Calculated properties

* cubic CoMgNiTi (No. 216): DFT (r2SCAN) reflectance at 450 nm 51 %, reflectance at 550 nm 54 %, reflectance at 633 nm 57 %, reflectance at 650 nm 56 %
* L12 Pt₃Sn (No. 221): DFT (r2SCAN) reflectance at 450 nm 59 %, reflectance at 550 nm 62 %, reflectance at 633 nm 63 %, reflectance at 650 nm 63 %
* orthorhombic AuCu₂Y₆ (No. 71): DFT (r2SCAN) reflectance at 450 nm 55 %, reflectance at 550 nm 55 %, reflectance at 633 nm 60 %, reflectance at 650 nm 61 %
* cubic Nd₃Tl (No. 221): DFT (r2SCAN) reflectance at 450 nm 49 %, reflectance at 550 nm 63 %, reflectance at 633 nm 64 %, reflectance at 650 nm 65 %
* orthorhombic HfNb₃ (No. 71): DFT (r2SCAN) reflectance at 450 nm 51 %, reflectance at 550 nm 51 %, reflectance at 633 nm 62 %, reflectance at 650 nm 66 %
* tetragonal IrMgSc (No. 107): DFT (r2SCAN) reflectance at 450 nm 44 %, reflectance at 550 nm 45 %, reflectance at 633 nm 48 %, reflectance at 650 nm 50 %
* tetragonal CoCrS₂ (No. 115): r²SCAN+rVV10 reflectance at 450 nm 39 %, reflectance at 550 nm 33 %, reflectance at 633 nm 32 %, reflectance at 650 nm 33 %
* CuPtSnS4 (Imma): DFT (r2SCAN) reflectance at 450 nm 32 %, reflectance at 550 nm 37 %, reflectance at 633 nm 35 %, reflectance at 650 nm 34 %